Calculated properties

Within r2SCAN, hexagonal Gd₂O₃ (space group P6₃mc) is found to have a theoretical density of 8.42 g/cm3, an energy relative to competing phases of 105 meV per atom and an atomization energy per atom of 6.93 eV atom⁻¹. In experiments on Gd2O3 (Ia-3), the density is 7.41 g/cm³ (288 to 298 K). Within r2SCAN, tetragonal Ba₂O₅Zr₂ (space group P4/mmm) is found to have a theoretical density of 6.07 g/cm3, an energy relative to competing phases of 95 meV per atom, an atomization energy per atom of 6.53 eV atom⁻¹ and a DOS at the Fermi level of 0.06 per eV per atom. monoclinic KLaMgO₆W (space group Pc) was studied in r2SCAN, where its theoretical density equals 6.45 g/cm3, its energy relative to competing phases equals 17 meV per atom and its atomization energy per atom equals 6.03 eV atom⁻¹. hexagonal B₄Hf₃Sn₂ (space group P6̄m2) was studied in PBEsol, where its theoretical density equals 10.76 g/cm3, its energy relative to competing phases equals 46 meV per atom and its DOS at the Fermi level equals 0.16 per eV per atom. Within r2SCAN, rhombohedral La₂SnTe (space group R3̄m) is found to have a theoretical density of 6.11 g/cm3, an energy relative to competing phases of 12 meV per atom, an atomization energy per atom of 4.77 eV atom⁻¹ and a DOS at the Fermi level of 0.15 per eV per atom. Within HSE06, monoclinic CuMg₂O₁₆W₄Y (space group P2/c) is found to have a theoretical density of 7.05 g/cm3. Within r2SCAN, hexagonal FeGe₃Ni₅ (space group P6₃/mcm) is found to have a theoretical density of 8.92 g/cm3, an energy relative to competing phases of 49 meV per atom, an atomization energy per atom of 4.59 eV atom⁻¹ and a DOS at the Fermi level of 0.62 per eV per atom. CsGdO2 (space group P63/mmc) was studied in r2SCAN+rVV10, where its theoretical density equals 7.12 g/cm3, its energy relative to competing phases equals -72 meV per atom and its atomization energy per atom equals 5.58 eV atom⁻¹. Within r2SCAN+rVV10, tetragonal O₁₉Sc₂Zr₈ (space group P4̄m2) is found to have a theoretical density of 5.70 g/cm3, an energy relative to competing phases of 71 meV per atom and an atomization energy per atom of 7.56 eV atom⁻¹. Within r2SCAN, orthorhombic K₃O₁₀W₃ (space group Cmcm) is found to have a theoretical density of 6.35 g/cm3, an energy relative to competing phases of 13 meV per atom, an atomization energy per atom of 5.79 eV atom⁻¹ and a DOS at the Fermi level of 0.07 per eV per atom. monoclinic AlLi₉Mg₆O₁₂ (space group P2/m) was studied in r2SCAN, where its theoretical density equals 3.01 g/cm3, its energy relative to competing phases equals 64 meV per atom and its atomization energy per atom equals 4.71 eV atom⁻¹. monoclinic Ga₅Ge₇Mo₂NbTi₃ (space group C2) was studied in OFR2, where its theoretical density equals 7.68 g/cm3 and its DOS at the Fermi level equals 0.38 per eV per atom. Within r2SCAN, Tl2In3Re5O20 (space group C2/m) is found to have a theoretical density of 6.25 g/cm3, an energy relative to competing phases of 133 meV per atom and an atomization energy per atom of 5.12 eV atom⁻¹. Within r2SCAN+rVV10, orthorhombic ClCrI (space group Pmmn) is found to have a theoretical density of 4.08 g/cm3, an energy relative to competing phases of 46 meV per atom and an atomization energy per atom of 3.15 eV atom⁻¹. Within r2SCAN+rVV10, rhombohedral Ba₂IP (space group R3̄m) is found to have a theoretical density of 4.50 g/cm3, an energy relative to competing phases of -84 meV per atom and an atomization energy per atom of 4.07 eV atom⁻¹. Measurements on Ba2IP (R-3m) find a density of 4.48 g/cm³ (anti-α-NaFeO2 type). Within r2SCAN, hexagonal AlCoY₂ (space group P6₃/mmc) is found to have a theoretical density of 4.62 g/cm3, an energy relative to competing phases of 149 meV per atom, an atomization energy per atom of 4.30 eV atom⁻¹ and a DOS at the Fermi level of 0.80 per eV per atom. monoclinic Ba₃FeO₁₂W₂ (space group C2/c) was studied in r2SCAN, where its theoretical density equals 5.76 g/cm3, its energy relative to competing phases equals 17 meV per atom and its atomization energy per atom equals 5.91 eV atom⁻¹. Within r2SCAN+rVV10, CaPdSn2O6 (space group Cmmm) is found to have a theoretical density of 6.37 g/cm3, an energy relative to competing phases of 22 meV per atom and an atomization energy per atom of 5.06 eV atom⁻¹. Within r2SCAN+rVV10, orthorhombic AlSbTeZn (space group Pmn2₁) is found to have a theoretical density of 4.95 g/cm3, an energy relative to competing phases of 9 meV per atom and an atomization energy per atom of 3.06 eV atom⁻¹. trigonal K₇S₁₈Sc₁₅ (space group P3̄) was studied in r2SCAN+rVV10, where its theoretical density equals 2.56 g/cm3, its energy relative to competing phases equals 38 meV per atom, its atomization energy per atom equals 5.00 eV atom⁻¹ and its DOS at the Fermi level equals 0.46 per eV per atom. Within r2SCAN, K4Sc14S21 (space group C2/m) is found to have a theoretical density of 2.73 g/cm3, an energy relative to competing phases of 26 meV per atom, an atomization energy per atom of 5.24 eV atom⁻¹ and a DOS at the Fermi level of 0.28 per eV per atom. Within r2SCAN, WP (space group P-6m2) is found to have a theoretical density of 12.34 g/cm3, an energy relative to competing phases of -94 meV per atom, an atomization energy per atom of 6.10 eV atom⁻¹ and a DOS at the Fermi level of 0.36 per eV per atom. Experiment gives WP (MnP type, Pnma) a density of 12.06 g/cm³ (direct density measurement). tetragonal CLa₂Si (space group I4̄2d) was studied in r2SCAN, where its theoretical density equals 5.54 g/cm3, its energy relative to competing phases equals 30 meV per atom, its atomization energy per atom equals 5.58 eV atom⁻¹ and its DOS at the Fermi level equals 0.42 per eV per atom. Sc2Zr6Ga3C4Cl (space group P-6m2) was studied in r2SCAN, where its theoretical density equals 5.79 g/cm3, its energy relative to competing phases equals 45 meV per atom, its atomization energy per atom equals 6.13 eV atom⁻¹ and its DOS at the Fermi level equals 0.33 per eV per atom.